Calculated properties

| Crystal | Symmetry | Case | Theory | Remark | Result |
|---|---|---|---|---|---|
| Ag2 B1 Ba1 Se4 | I4̄2m | neutral point defect V_Ag, calculated in a cell of 32 atoms | r2SCAN | - | mean radial displacement of the defect's first coordination shell (positive outward) -0.015 Å; maximum host-atom displacement 0.372 Å |
| Ag7Cu2 | C2/m | neutral Cu vacancy, 36-atom cell | r2SCAN | - | mean radial displacement of the defect's first coordination shell (positive outward) -0.041 Å; maximum host-atom displacement 0.070 Å |
| Sc5Si2Bi | Fmmm | neutral Sc-on-Bi antisite, 32-atom cell | r2SCAN | - | mean radial displacement of the defect's first coordination shell (positive outward) -0.016 Å; maximum host-atom displacement 0.092 Å |
| Ca2Ni4ZnP3 | P-4m2 | neutral P vacancy (5-fold site), 30-atom cell | r2SCAN | - | mean radial displacement of the defect's first coordination shell (positive outward) 0.353 Å; maximum host-atom displacement 0.571 Å |
| SnGe8Si3 | Cm | neutral Ge vacancy (site 6 of 8), 24-atom cell | r2SCAN | doubtful: a label or description may not fit the structure that was computed | mean radial displacement of the defect's first coordination shell (positive outward) -0.580 Å |
| F1 O4 V1 Zr1 | C2/m | neutral point defect Zr_V, calculated in a cell of 28 atoms | r2SCAN | - | mean radial displacement of the defect's first coordination shell (positive outward) 0.211 Å; maximum host-atom displacement 0.410 Å |
| Hf1 Pd1 Pt1 Sc1 | F4̄3m | neutral point defect Pt_Hf, calculated in a cell of 32 atoms | r2SCAN | - | mean radial displacement of the defect's first coordination shell (positive outward) 0.255 Å; maximum host-atom displacement 0.304 Å |
| Pd5 S2 | P1̄ | neutral point defect V_Pd (3-fold site), calculated in a cell of 28 atoms | r2SCAN | - | mean radial displacement of the defect's first coordination shell (positive outward) 0.006 Å; maximum host-atom displacement 0.126 Å |
| C6 Mo1 Si2 Ta3 | P3m1 | neutral point defect V_C (site 2 of 6), calculated in a cell of 48 atoms | r2SCAN | - | mean radial displacement of the defect's first coordination shell (positive outward) -0.185 Å; maximum host-atom displacement 0.258 Å |
| Al1 Cr1 S4 Zn1 | Imma | neutral point defect V_S (next to 1 Al, 2 Cr and 1 Zn), calculated in a cell of 28 atoms | r2SCAN | - | mean radial displacement of the defect's first coordination shell (positive outward) -0.206 Å; maximum host-atom displacement 1.037 Å |
| In2 S1 Te2 | Fdd2 | neutral point defect V_In, calculated in a cell of 30 atoms | HSE06 | - | mean radial displacement of the defect's first coordination shell (positive outward) 0.938 Å; maximum host-atom displacement 2.475 Å |
| Al1 Ni2 Ti1 | P6₃/mmc | neutral point defect Ni_Ti, calculated in a cell of 32 atoms | r2SCAN | - | mean radial displacement of the defect's first coordination shell (positive outward) -0.007 Å; maximum host-atom displacement 0.118 Å |
| Pd7 Ti1 | Fm3̄m | neutral point defect V_Ti, calculated in a cell of 32 atoms | r2SCAN | - | mean radial displacement of the defect's first coordination shell (positive outward) 0.046 Å; maximum host-atom displacement 0.046 Å |
| Ge2 Ir1 | C2/m | neutral point defect V_Ir, calculated in a cell of 36 atoms | r2SCAN | - | mean radial displacement of the defect's first coordination shell (positive outward) -0.009 Å; maximum host-atom displacement 0.161 Å |
| ordered Si₃.₅Ge₁.₅C₂ | R3 | neutral point defect V_Si (next to 3 C), calculated in a cell of 42 atoms | r2SCAN | - | mean radial displacement of the defect's first coordination shell (positive outward) 0.068 Å; maximum host-atom displacement 2.042 Å |
| Fe3 Ge2 Ti2 | R3m | neutral point defect V_Ge (11-fold site), calculated in a cell of 28 atoms | PBEsol | - | mean radial displacement of the defect's first coordination shell (positive outward) -0.079 Å; maximum host-atom displacement 0.339 Å |
| Al3 Ga3 In1 Sb7 | P1 | neutral point defect V_Sb (site 4 of 7), calculated in a cell of 28 atoms | r2SCAN | - | mean radial displacement of the defect's first coordination shell (positive outward) -0.377 Å; maximum host-atom displacement 1.044 Å |
| Ni3CuO | Pm-3m | neutral Ni-on-Cu antisite, 40-atom cell | PBEsol | - | mean radial displacement of the defect's first coordination shell (positive outward) -0.006 Å; maximum host-atom displacement 0.006 Å |
| Rh14CuAl | P4/mmm | neutral Cu-on-Rh antisite (site 2 of 5), 32-atom cell | r2SCAN | - | mean radial displacement of the defect's first coordination shell (positive outward) -0.004 Å; maximum host-atom displacement 0.017 Å |
| Ti4C2AsP | P-6m2 | neutral C-on-As antisite, 32-atom cell | r2SCAN | - | mean radial displacement of the defect's first coordination shell (positive outward) -0.179 Å; maximum host-atom displacement 0.181 Å |
| In8P3As5 | R3m | neutral As-on-P antisite (site 2 of 3), 48-atom cell | r2SCAN | - | mean radial displacement of the defect's first coordination shell (positive outward) 0.059 Å; maximum host-atom displacement 0.061 Å |
| As4 Ga5 In1 P2 | Cm | neutral point defect In_As (site 1 of 4), calculated in a cell of 36 atoms | r2SCAN | - | mean radial displacement of the defect's first coordination shell (positive outward) 0.121 Å; maximum host-atom displacement 0.163 Å |
| Hf1 Pt2 Se8 Ti1 | C2 | neutral point defect Ti_Pt (site 1 of 2), calculated in a cell of 36 atoms | r2SCAN+D3(BJ) | - | mean radial displacement of the defect's first coordination shell (positive outward) 0.032 Å; maximum host-atom displacement 0.274 Å |
| Nb5 Ta8 | P1̄ | neutral point defect Nb_Ta (site 4 of 4), calculated in a cell of 26 atoms | r2SCAN | - | mean radial displacement of the defect's first coordination shell (positive outward) 0.003 Å; maximum host-atom displacement 0.024 Å |